Formula & Symmetry & Functional & Bulk elastic modulus [GPa] \\
\hline
Ba$_{2}$Pd$_{5}$Ge$_{4}$ & Cmce, no. 64 & r²SCAN & 84 \\
Sc4AuZn3 & P4/mmm & r²SCAN & 89 \\
Zr$_{6}$ZnSn & Pm$\bar{3}$, no. 200 & r²SCAN & 102 \\
TaNbCrFe & P4mm & r²SCAN & 195 \\
D022-TiGa$_{3}$ & I4/mmm, no. 139 & r²SCAN & 113 \\
CaMgZnIn & F-43m & r²SCAN & 44 \\
NaLiNi(PO$_{4}$)F & P2$_{1}$/c, no. 14 & r²SCAN+U & 96 \\
Y$_{2}$MnPdO$_{6}$ & P2$_{1}$/c, no. 14 & r²SCAN+U & 187 \\